## 4H-carborundum (space group P63mc, #186), Tc_Si, 4H polytype, charge 0, spin 1/2, on the quasi-cubic site of Si, about C1 symmetry, nucleus: Tc with 4 C at 1.97 to 2.04 Å, part of the defect and with the most spin
r2SCAN on HSE06 geometries results
remark: transition-metal guests' couplings missed their lab check; the orbital term is left out, and may be large
A_iso(⁹⁹Tc): -220 MHz
technetium-99 anisotropic hyperfine coupling b (A∥ = a + 2b): 92.1 MHz

## orthorhombic molybdenum hemicarbide (Mo2C) (space group Pbcn, #60), F interstitial migration
RPBE on rescaled r2SCAN geometries results
remark: not checked against measurements
[001] migration barrier ΔE_mig without zero-point vibrational energy (ZPVE): 0.30 eV
energy barrier for [001] diffusion with zero-point vibrational energy from r2SCAN: 0.29 eV

## isolated Zr atom adsorbed at the B-type ledge of Pd(111) (triangular microfacet geometry)
transition-state theory on RPBE with PBEsol's prefactor results
remark: the same calculation in r2SCAN+rVV10 missed its lab check on barriers; the search for paths was incomplete; the adatom is metastable, as it's lower once it enters or rearranges the surface; a saddle lies slightly off the traced path; the slab's magnetism may be an artefact
jump rate per path parallel to the step at its foot, 25 °C: 2.3e+07 s⁻¹
jump rate per path parallel to the step at its foot, 100 °C: 2.3e+08 s⁻¹
jump rate per path parallel to the step at its foot, 250 °C: 3.1e+09 s⁻¹
jump rate per path parallel to the step at its foot, 400 °C: 1.3e+10 s⁻¹

## h-BN-like GaN with 33.3% Lu substitution on the cation sublattice, layers constrained to be planar, +3% biaxial strain relative to the wurtzite phase's (0001) plane, one Ga32Lu16N48 SQS cell
DFT-PBEsol results
remark: not checked against measurements
unit-cell dimension a: 3.460 Å
lattice constant c: 4.760 Å

## amorphous In-Ga-Zn-O (In:Ga:Zn = 3:1:2), H atom (neighbours Ga at 1.65 Å (which has 4 O), In at 2.38 Å (3 O); nearest O at 2.71 and 2.73 Å) at an O vacancy holding one H (charge 0; as H on metal; the missing O was bonded to 2 In and 1 Ga; nearest metals Ga at 1.8 Å, In at 2.4 Å, In at 2.5 Å, Ga at 3.1 Å and Zn at 3.2 Å)
LAK on r2SCAN geometries results
remark: a learned potential made the glass; it may ionize in a larger cell; this form is never the stable one in HSE06
s-orbital spin population in the atom's PAW sphere: 0.025 electrons

## the reaction SiH3CH3* → CH3* + SiH3* on Si-terminated PtSi(011) (axes b < a < c) precovered with 3.8 CH3 per nm², 1.58 nm² cell
harmonic transition-state theory on RPBE//rev-vdW-DF2 results
remark: the reactant is unbound in this method, so this means little
log₁₀ of the forward rate constant kf (s⁻¹) at 200 °C: -5.7
log₁₀ of the forward rate constant kf (s⁻¹) at 300 °C: -2.8
log₁₀ of the forward rate constant kf (s⁻¹) at 400 °C: -0.7

## the reaction SiH3CH3* → CH3* + SiH3* on Si-terminated tetragonal WSi2(112) precovered with 18.5 W per nm², 1.24 nm² cell
optB88-vdW//rev-vdW-DF2 results
remark: not checked against measurements; an adsorbed state may be short-lived; it may split as it lands; the layer is metastable
reaction energy E_rxn, non-interacting separate adsorbates: -0.83 eV

## bixbyite In2O3 (space group Ia-3), Ag on In's site, charge +1, spin 1/2, on the In site with 6 O at a mean 2.18 Å, about Ci symmetry, nucleus: In with 6 O at 2.13 to 2.22 Å, 3.87 Å from the atom with the most spin, mean of 2 alike
DD-PBE0 on HSE06 geometries results
remark: the isotropic part lacks core polarization
A_iso(¹¹⁵In): -54.2 MHz
axial component of the ¹¹⁵In hyperfine tensor, (A∥ − a_iso)/2: 2.20 MHz

## ordered Hf0.5Zr0.5O2 (space group Pc, #7), (Al_Zr–V_O) defect complex, polar orthorhombic phase, Hf and Zr in alternate (001) planes, charge 0, spin 1/2, on the O site with 2 Hf and 2 Zr at a mean 2.19 Å, about C1 symmetry, nucleus: O with 2 Hf at 2.04 to 2.17 Å and 1 Zr at 2.11 Å, 3.5 Å from the atom with the most spin
DFT-HSE06 results
oxygen-17 hyperfine interaction tensor eigenvalue closest to zero: -3.72 MHz
¹⁷O A-tensor eigenvalue of intermediate magnitude: -3.80 MHz
largest-magnitude principal value of the ¹⁷O hyperfine tensor: -10.0 MHz
core correction A1c to the ¹⁷O Fermi-contact hyperfine coupling: 1.49 MHz

## reaction HF + Sn(OH)(OSnOH) → SnF(OH) + Sn(OH)2 in aqueous solution, 1 M undissociated species in pure water, implicit solvent only
ωB97M-V/C-PCM//B3LYP-D4 results
remark: checked against only a few measurements
reaction Gibbs energy ΔrG at 25 °C: -39.9 kJ mol⁻¹

## monolayer AlGaSe2Te in the α-In2Se3 structure (bottom to top: Se-Al-Te-Ga-Se), relaxed starting from the polar arrangement, bottom metal 4-fold, top metal 6-fold coordinated
HSE06 on r2SCAN+rVV10 geometries results
remark: not checked against measurements; the polar form is unstable; another form is lower than the polar one
calculated band-gap energy: 0.48 eV

## corundum (aluminum(III) oxide), (Ge_Al–N_O) defect complex, lowest-energy configuration for each charge state
DFT-r2SCAN results
remark: the supercell may bias an open shell's anisotropy; not checked against measurements
lowest principal value of the elastic dipole tensor for q = +1, EF = E_VBM (positive = expansive): 2.2 eV
intermediate principal component of the defect elastic dipole in charge state +1, Fermi energy at the valence-band maximum, positive for a defect that expands the host: 5.3 eV
highest principal component of the elastic dipole tensor, P_max (charge state +1, Fermi level at the valence band maximum, positive for expansion of the host): 11.0 eV

## Ta2C (space group P-3m1), interstitial N, most stable site, N next to 6 Ta and 2 C
DFT-r2SCAN results
N vibrational energy ħω (lowest of three modes, frozen host lattice): 68 meV
ħω_2 of N in the frozen host (ω1 ≤ ω2 ≤ ω3): 68 meV
highest vibrational mode energy ħω of N (host atoms fixed): 74 meV

## α-cristobalite SiO2(101) with 4.9 single silanols per nm², W atom (in C10H24N3O3W; bonded to 3 N, and to O of the surface) of the adsorbed product of the step O-W(NtBu)2(NMe2)* + O3 → O-W(NtBu)2(NMeCH2-OOOH)* (earlier: W(NtBu)2(NMe2)2 binds at O-H and loses NMe2 as HNMe2), coverage 0.61 per nm²
r2SCAN+rVV10 results
remark: the product may have lower forms
length of the shortest tungsten–nitrogen bond: 1.74 Å
longest W-N bond distance: 1.96 Å
W–O(surf) bond length: 1.90 Å
vertical distance above the highest heavy atom of the adsorbate-free surface: 1.4 Å

## HF2⁻-mediated Ta–O bond breaking with NH4⁺ participation in the Ta2O5 model compound TaO(OH)2-OTaO(OH)2 in water, pathway with the new ligand coordinating to the metal first, 3 additional explicit waters, preformed etchant complex at 1 mol/L
r2SCAN-D4/SMD//B3LYP-D4 results
remark: this method missed its lab check; the change with temperature is unreliable; rough, as its top isn't a saddle; the metal has fewer neighbors than in many solids, so may react far more easily than its film; the metal may hold too few waters; ωB97M-V's barriers on metals are below measured ones; forms with a further bridge, which can be much lower, were left out
common logarithm of the transition-state theory (TST) rate per bond per second with 1 molar pre-associated etchant at 80 °C: 3.3

## α-AlF3(11-20), reaction Al* + F* + HCOOH(g) → Al(HCOO)* + HF(g) at a top Al atom (originally bonded to 5 F), A = 1.39 nm² per surface cell
HSE06-D3(BJ)//r2SCAN+rVV10 results
remark: not checked against measurements
ligand uptake energy (negative = exothermic): -0.85 eV

## surface reaction CHCHCHCCH(ads) + O(ads) → CHCCHCHC(ads) + OH(ads) on Cu(111)
r2SCAN+rVV10//rev-vdW-DF2 results
remark: the same calculation in rev-vdW-DF2 missed its lab check
Ea relative to separately adsorbed reactants: 1.08 eV

## nitrogen-vacancy–oxygen complex near the interface of Si3N4-capped polar GaN, Si3N4/GaN interface #1 (Ga-polar, (0001)), 1.5 Å on the amorphous Si3N4 side
HISS results
remark: one site in one model; a metastable level in HSE06; the same calculation in HSE06 missed its lab check
energy of the 0/-1 transition level relative to the valence-band edge of GaN: 2.64 eV

## HfO2 (space group Pca21), C on O's site, on the O site with 4 Hf neighbours at a mean 2.18 Å, net spin 0 μB at charge +2 and 1 μB at charge +1, in a metastable form at charge +2
DFT-r2SCAN results
total mass-weighted distortion ΔQ (+2/+1): 3.33 amu^½ Å
max. atomic displacement, +2/+1: 0.26 Å

## CHCHCH(ads) → C2H2(ads) + CH(ads) on NiSi(010) (Ni–Si termination, axis order b < a < c)
RPBE//rev-vdW-DF2 results
remark: not checked against measurements
reaction energy E_rxn, non-interacting separate adsorbates: -0.09 eV

## zinc-blende gallium monophosphide, Pd_Ga
DFT-HSE06 results
remark: a charge may not be stable
lowest stable net charge: -3 e

## one antimony atom incorporated on the titanium sublattice of TiSi at 5.1 Å below the Si/Ti-terminated (210) face, cell axes ordered b < c < a
r2SCAN+rVV10 on rescaled rev-vdW-DF2 geometries results
remark: the same calculation in rev-vdW-DF2 missed its lab check on pure metals
substitution energy of Sb for Ti (Sb referenced to gas-phase SbH3 minus 3/2 H2, Ti to solid Ti): 4.03 eV

## Pd on Ru's site in amorphous Ru37Ta37N26, mean over sites
RPBE on r2SCAN geometries results
remark: not checked against measurements; a learned potential made the glass; some hops end in hardly any well; only 2 sites gave a value; sites were chosen for an easy hop of the host's atom
migration barrier into a neighboring Ru vacancy: 0.71 eV
Q − Q_self for the vacancy hop, with Ru as the self-diffusing atom (barrier difference less binding): -0.68 eV

## amorphous In-Ga-Zn oxide (In:Ga:Zn = 1:4:1), O atom (bonded to 1 In, 1 Ga and 1 Zn; 3.88 Å from the defect) at an O vacancy holding one H (charge +1; as H on metal; the missing O was bonded to 2 Ga and 1 Zn; nearest metals Ga at 1.9 Å, Ga at 1.9 Å, Zn at 2.3 Å, Zn at 3.6 Å and Zn at 3.7 Å)
LAK on r2SCAN geometries results
remark: such values missed their lab check; a learned potential made the glass
¹⁷O quadrupole coupling constant (C_Q): 3.76 MHz

## MoF6 adsorbed on fluorinated anatase TiO2(101), with 5.2 terminal F and 5.2 bridging F per nm², coverage 0.86 per nm², intact
HSE06-D3//r2SCAN+rVV10 results
remark: not checked against measurements
E_ads (negative for stable adsorption): -0.38 eV

## monoclinic zirconium(IV) oxide, Sr_Zr, net magnetization 2 μB (q = +2), 1 μB (q = +1), metastable geometry for q = +1
DD-r2SCAN results
remark: the same atoms are lower as another defect; from an extrapolated curve; such values missed their lab check
lattice relaxation energy in charge state +2, starting from the relaxed structure of charge state +1: 1.14 eV
Huang–Rhys factor in charge state +2, starting from the geometry of charge state +1: 29

## solid Fe(C5Me5)(C4H4N) (C4H4N has SMILES c1cc[n-]c1), type: molecular crystal, space group: P21/c, Z (primitive): 4, model: ordered (actual crystal disordered)
r2SCAN+rVV10//rev-vdW-DF2 results
remark: the same calculation in rev-vdW-DF2 missed its lab check on differences between like compounds
sublimation energy excluding zero-point and thermal contributions: 104.9 kJ mol⁻¹
enthalpy of sublimation at 298 K: 99.2 kJ mol⁻¹

## amorphous Ga-Zn-O with Ga:Zn = 1:1, Ga atom (bonded to 4 O; 3.03 Å from the defect) at interstitial H (charge -1; as a hydroxyl; nearest metals Zn at 2.2 Å, Ga at 2.5 Å, Zn at 2.5 Å, Zn at 2.7 Å and Ga at 3.0 Å)
DFT-r2SCAN results
remark: not checked against measurements; a learned potential made the glass; metals trap two of the electrons; without the cell's charged background, about 0.2 eV higher per unit of positive charge; with the core hole its sign may differ
initial-state contribution to the Ga 1s binding energy shift from the average over Ga atoms in the defect-free film: -0.09 eV
initial-state ΔBE(Ga 1s) vs. the same atom without the defect: -0.21 eV

## gaseous InCl2(NSi2H6), name: dichloro(disilylamido)indium
G0W0@ωB97X-D3(BJ)//ωB97X-D3(BJ) results
remark: not checked against measurements
IE of occupied level 8, numbered from the top with degenerate levels merged: 13.6 eV
IE of occupied level 9, numbered from the top with degenerate levels merged: 13.8 eV
IE of occupied level 10, numbered from the top with degenerate levels merged: 13.8 eV
IE of occupied level 11, numbered from the top with degenerate levels merged: 15.3 eV
IE of occupied level 12, numbered from the top with degenerate levels merged: 17.5 eV
IE of occupied level 13, numbered from the top with degenerate levels merged: 18.6 eV

## amorphous HfO2 on an amorphous In2O3 substrate, O atom (bonded to 3 Hf at 2.06 to 2.40 Å; 1.9 Å from the defect's centre; 1.6 Å into the amorphous HfO2 from the interface) at an O vacancy (charge +2; at the interface) in a stack
PBEsol ΔSCF on HSE06 geometries results
remark: atoms' shifts narrowly missed their lab check; one small model of the interface; includes a wider rearrangement of the stack; includes this model's interface dipole
core-level shift (CLS) of O 1s from its mean binding energy inside the pristine (defect-free) amorphous In2O3: 0.58 eV
initial-state component of the O 1s binding-energy shift, referenced to the average peak position inside the pristine a-In2O3: 0.26 eV
core-hole relaxation contribution to the O 1s chemical shift vs. the defect-free a-In2O3 interior average: 0.32 eV

## C substituting for Si at the coincidence interface of tetragonal MoSi2(110) with Ta-terminated WC-type TaN(0001), one solute atom per 0.71 nm², matched at 4:9 surface cells, rotated by 0.1°, TaN strained by 2.8% and 2.5%
DFT-PBEsol results
remark: not checked against measurements; an idealized interface, with no sites tried inside the TaN; the solute relaxes over 1 Å off that site
E_seg at the most stable segregation site, relative to a substitutional site in bulk MoSi2 (negative if bound): -2.31 eV

## vitreous La2Si2O7, reaction La-O + NH3 → La-NH2 + H-O of one molecule with one La-O bond, at a representative 2.64 Å La–O bond, with the attacked La coordinated by 8 O, and the leaving O by 1 Si and 3 La at 94°, 98° and 113° to that bond
transition-state theory on r2SCAN+rVV10 results
remark: not checked against measurements; a learned potential made the glass; other bonds change too; may be several orders of magnitude too high; the search is unsure in glasses with a metal; the attacked bond doesn't fully break; a higher saddle may lie on the way; no tunnelling or back reaction
log₁₀ k (k in s⁻¹, from the reactant complex, 25 °C): -12.7
log10 of the number of reactions per bond per second at 25 °C when equilibrated with the gas at 1 bar: -24.7